DFT results

Nb2ZrB2 (space group No. 127); r2SCAN; bulk elastic modulus 203 GPa
VSr3N3 (space group No. 176); PBEsol; theoretical density 4.40 g/cm^3